DFT results

r²SCAN run on AuAs3O8 (C2/m) (remark: doubtful) finished: orientationally averaged effective hole mass (harmonic average) = 3.915 m0
r2SCAN+D3(BJ) run on Cs2InF5 (P4/mmm) (remark: doubtful) finished: orientationally averaged effective hole mass (harmonic average) = 6.438 m0
TASK run on BiAlCl6 (R-3) (remark: doubtful) finished: orientationally averaged effective hole mass (harmonic average) = 1.602 m0
GLLB-SC run on gallium(III) sulfide (Ga2S3) (Cm), -0.8% strain applied along the [001] axis (remark: doubtful) finished: orientationally averaged effective hole mass (harmonic average) = 1.192 m0
r2SCAN+rVV10 run on Zn4SSe3 (Pmm2) finished: orientationally averaged effective hole mass (harmonic average) = 0.340 m0
rev-vdW-DF2 run on boron triiodide (BI3) (P63/m) (remark: doubtful) finished: orientationally averaged effective hole mass (harmonic average) = 1.625 m0
WC run on Li4HF3 (Pm-3m), -1.5% uniaxial strain along [111] finished: orientationally averaged effective hole mass (harmonic average) = 2.063 m0, energy relative to the unstrained structure = 0.769 meV atom⁻¹, longitudinal stress in uniaxial tension (+) or compression (−) = -2.037 GPa
r²SCAN run on Ba2PbTe3 (P-3m1), +2% biaxial strain in the (0001) plane (remark: doubtful: two programs disagree under PBEsol) finished: orientationally averaged effective hole mass (harmonic average) = 2.587 m0